compound; space group; functional; shear modulus [GPa]; Young's modulus [GPa]
As4 Br1 Pr3 Sr2; R-3m; r2SCAN+rVV10; 35; 85
NaSi3As; R3m; r²SCAN; 30; 76
Al2 O6 Te1; Pbcn; r²SCAN; 144; 358
F6 N1 O1 Sb1; P1; r2SCAN+rVV10; 10; 26
MgVO2; R-3m; r2SCAN+U; 119; 292
C4 Co1 Sc3; Immm; GGA-PBEsol; 132; 324
Sm2Hf2O7 pyrochlore; -; r²SCAN; 102; 259
Al2 N3 Y1; Cmc2_1; r²SCAN; 82; 214
Al1 Cu1 Pr1; P-62m; r²SCAN; 30; 80
Al1 N5 Ti4; P3m1; r²SCAN; 175; 433
O4 Rh1 V1; Pnc2; r2SCAN+U; 89; 234
Ba1 Ga2 O10 Sc2 Sr3; P2_1; r²SCAN; 62; 158
Ba3 O11 Pb2 Si3; P-6; r²SCAN; 26; 65
O5 Tl3 V1; P4/nmm; r2SCAN+U; 19; 52
Mo1 O1 S1; R3m; r2SCAN+rVV10; 51; 126
Dy2 O2 Se1; P-3m1; r²SCAN; 70; 176
Ga13 Te20 Tl1; R3; r2SCAN+rVV10; 15; 39
RhZnIn2; P42/mnm; r²SCAN; 44; 115
Cu2 O12 Ta2 Ti2 Zn1; Pnn2; r2SCAN+U; 108; 280
TiAg7Cd3Al3B4; P3m1; r²SCAN; 43; 113
Cu3 Mg2 O6 Ta1; C2/m; r2SCAN+U; 49.7; 133
Mo1 O6 Sc2; P2/c; r2SCAN+U; 75; 199
Ag1 O6 Pt3; Cmmm; r²SCAN; 69; 186
C2 Mo1 Zr1; R-3m; GGA-PBEsol; 199; 489
Ca3 N8 Ta4; R-3m; r²SCAN; 140; 337
La2Be3B6O15; Cc; r2SCAN+rVV10; 120; 290
YCu2Si2; I4/mmm; r²SCAN; 80; 198
Ca2 N2 Sc1; P-3m1; r²SCAN; 24; 63
B2 Mg1 Mn1 O6; R-3; r2SCAN+U; 102; 253
AgBSe2; Pna21; r²SCAN; 25; 68
Co1 V1 Zr2; Pnma; r²SCAN; 27; 74
N6 Sc1 Ti5; C2/m; r²SCAN; 196; 476